DFT results

Compound	Space group	Method	Result
Ir2RuSn7	No. 42	r2SCAN meta-GGA	Ru 4d contribution to N(EF) in states per eV per Ru atom 0.23; Ir 5d contribution to N(EF) in states per eV per Ir atom 0.13; Sn 5s contribution to N(EF) in states per eV per Sn atom 0.036; Sn 5p contribution to N(EF) in states per eV per Sn atom 0.29
Al16Co3Y4	No. 123	r2SCAN meta-GGA	Y 4d contribution to N(EF) in states per eV per Y atom 0.28; Co 3d contribution to N(EF) in states per eV per Co atom 0.38; Al 3p contribution to N(EF) in states per eV per Al atom 0.13
InTe6Zr3	No. 11	r2SCAN+rVV10	In 5s contribution to N(EF) in states per eV per In atom 0.019; In 5p contribution to N(EF) in states per eV per In atom 0.072; Zr 4d contribution to N(EF) in states per eV per Zr atom 0.65; Te 5s contribution to N(EF) in states per eV per Te atom 0.004; Te 5p contribution to N(EF) in states per eV per Te atom 0.092
Ni3Si2Y	No. 12	r2SCAN meta-GGA	Y 4d contribution to N(EF) in states per eV per Y atom 0.48; Ni 3d contribution to N(EF) in states per eV per Ni atom 0.49; Si 3p contribution to N(EF) in states per eV per Si atom 0.32
IrPt3Sc2Sn4	No. 115	r2SCAN meta-GGA	Sc 3d contribution to N(EF) in states per eV per Sc atom 1.33; Pt 5d contribution to N(EF) in states per eV per Pt atom 0.20; Ir 5d contribution to N(EF) in states per eV per Ir atom 0.44; Sn 5s contribution to N(EF) in states per eV per Sn atom 0.044; Sn 5p contribution to N(EF) in states per eV per Sn atom 0.32
Al6Au12Mg	No. 148	r2SCAN meta-GGA	Au 5d contribution to N(EF) in states per eV per Au atom 0.074; Al 3p contribution to N(EF) in states per eV per Al atom 0.34
MgNb2Pd9	No. 123	r2SCAN meta-GGA	Nb 4d contribution to N(EF) in states per eV per Nb atom 0.84; Pd 4d contribution to N(EF) in states per eV per Pd atom 0.079
AgInLa2	No. 123	r2SCAN meta-GGA	La 5d contribution to N(EF) in states per eV per La atom 1.10; La 4f contribution to N(EF) in states per eV per La atom 0.10; Ag 4d contribution to N(EF) in states per eV per Ag atom 0.056; In 5s contribution to N(EF) in states per eV per In atom 0.035; In 5p contribution to N(EF) in states per eV per In atom 0.45
C2NS3Y6	No. 12	r2SCAN meta-GGA	Y 4d contribution to N(EF) in states per eV per Y atom 0.26; C 2p contribution to N(EF) in states per eV per C atom 0.058; N 2p contribution to N(EF) in states per eV per N atom 0.032; S 3p contribution to N(EF) in states per eV per S atom 0.035
YZr2	Cmcm	r2SCAN meta-GGA	Y 4d contribution to N(EF) in states per eV per Y atom 1.02; Zr 4d contribution to N(EF) in states per eV per Zr atom 0.94
KAg2Sb2	C2/m	r2SCAN+rVV10	Ag 4d contribution to N(EF) in states per eV per Ag atom 0.079; Sb 5s contribution to N(EF) in states per eV per Sb atom 0.019; Sb 5p contribution to N(EF) in states per eV per Sb atom 0.54
Ca2Ga7Ni	No. 115	r2SCAN meta-GGA	Ca 3d contribution to N(EF) in states per eV per Ca atom 0.24; Ni 3d contribution to N(EF) in states per eV per Ni atom 0.63; Ga 4s contribution to N(EF) in states per eV per Ga atom 0.044; Ga 4p contribution to N(EF) in states per eV per Ga atom 0.23
CoMoSi	No. 11	r2SCAN meta-GGA	Mo 4d contribution to N(EF) in states per eV per Mo atom 0.92; Co 3d contribution to N(EF) in states per eV per Co atom 0.64; Si 3p contribution to N(EF) in states per eV per Si atom 0.056
As2CdEuMg	No. 156	r2SCAN meta-GGA	Eu 5d contribution to N(EF) in states per eV per Eu atom 0.017; Eu 4f contribution to N(EF) in states per eV per Eu atom 0.072; Cd 4d contribution to N(EF) in states per eV per Cd atom 0.00; As 4s contribution to N(EF) in states per eV per As atom 0.001; As 4p contribution to N(EF) in states per eV per As atom 0.008
IrPtRhV	No. 47	r2SCAN meta-GGA	V 3d contribution to N(EF) in states per eV per V atom 1.26; Rh 4d contribution to N(EF) in states per eV per Rh atom 0.63; Ir 5d contribution to N(EF) in states per eV per Ir atom 0.58; Pt 5d contribution to N(EF) in states per eV per Pt atom 0.40
InPd2Zn	No. 123	r2SCAN meta-GGA	Pd 4d contribution to N(EF) in states per eV per Pd atom 0.25; Zn 3d contribution to N(EF) in states per eV per Zn atom 0.007; In 5s contribution to N(EF) in states per eV per In atom 0.083; In 5p contribution to N(EF) in states per eV per In atom 0.46